DFT results

compound & symmetry & case & method & calculated energy band gap [eV] & observed \\
\hline
rhombohedral TlCd$_{3}$ & R$\bar{3}$m & - & GGA-PBE & 0.00 & - \\
trigonal ZnMg$_{5}$O$_{6}$ & P31m & shear strain of +2.25% between the [11$\bar{2}$0] and [0001] directions & HSE06@PBE & 4.55 & - \\
monoclinic MgPbSSe & Pm & P = 4 GPa & HSEsol & 0.00 & - \\
tetragonal dicobalt arsenide (Co$_{2}$As) & P4/nmm & - & r2SCAN+rVV10 & 0.00 & - \\
CdGePCl & P3m1 & on the lattice of CdSnPCl & rev-vdW-DF2 & 0.00 & - \\
monoclinic ordered SnGe$_{0.5}$Si$_{1.5}$N$_{4}$ & Pm & - & GGA-PBEsol & 1.91 & - \\
monoclinic AlInAu$_{3}$La & P2/m & - & GGA-PBE & 0.00 & - \\
Mo2SeS3 & - & sheet, -1.2% uniaxial strain along a shortest lattice vector & GLLB-SC & 2.43 & - \\
tetragonal ordered Mg$_{0.5}$Cd$_{0.5}$GeP$_{2}$ & I$\bar{4}$ & -2.4% (001) biaxial strain & GGA-PBEsol & 1.40 & - \\
rhombohedral ordered Cd$_{0.5}$Mg$_{0.5}$CS$_{3}$ & R$\bar{3}$ & (0001) plane strained biaxially by +1%, remaining dimensions unchanged & GGA-PBE & 0.91 & - \\
monoclinic AlInO$_{3}$ & Cm & (001) plane strained biaxially by -3%, remaining dimensions unchanged & LDA & 2.03 & - \\
GaAlAs2 & P3m1 & - & HSE06@PBE & 1.28 & - \\
tetragonal ordered Mg$_{0.5}$Cd$_{0.25}$Zn$_{0.25}$O & P4/mmm & +3% (001) biaxial strain & LDA (VWN) & 0.00 & - \\
rhombohedral VNbTa$_{2}$C$_{3}$ & R3m & P = 15 GPa & GGA-PBEsol & 0.00 & - \\
orthorhombic ordered Sn$_{0.5}$Ge$_{0.5}$Se & Pmc2$_{1}$ & - & rev-vdW-DF2 & 0.61 & - \\
KScSn2O6 & P4/mmm & - & HSE & 3.24 & - \\
tetragonal Fe$_{3}$Mn & P4/mmm & +2% (110) biaxial strain & RPBE & 0.00 & - \\
zinc-blende silicon carbide & - & +2.25% (110) biaxial strain & GW (G0W0 from PBE) & 1.95 & unstrained SiC (β (cubic, 3C), F-43m): band gap 2.3 eV \\
cubic lead zirconate & Pm$\bar{3}$m & starting from the Pm-3m structure & HSE06@PBE & 3.50 & - \\
anatase (titanium dioxide) & - & (001) plane strained biaxially by +2%, remaining dimensions unchanged & GW (G0W0 from PBE) & 3.39 & unstrained TiO2 (anatase, I41/amd): band gap 3.2 eV (bulk) \\
KO4Cl & F-43m & - & HSE & 6.87 & KO4Cl (Pnma): band gap 6.0 eV (approximate value) \\
LiBiTeO6 & Imma & +1% biaxial strain in the (001) plane & GGA-PBEsol & 0.25 & - \\
Sc2InAlN4 & R-3m & -1% uniaxial strain along [0001] & GGA-PBEsol & 1.29 & - \\
ordered PbS$_{0.5}$Se$_{0.5}$ & - & two-dimensional crystal & HSE06@PBE & 1.87 & - \\